## SnGe2SeTe2 (No. 8), (010) surface plane, 8.4 Å film
DFT-PBEsol results
remark: doubtful: the k-mesh, or the interpolation on it, may be too coarse
E_surf: 0.28 J m-2

## copper(II) titanate (CuTiO3) (No. 2), phosphorus at the oxygen position (P_O) (site 3 of 3), 1 in 18
DFT-PBEsol results
total spin moment m_s of the cell: 1 μB
largest atomic spin magnetic moment: 0.297 μB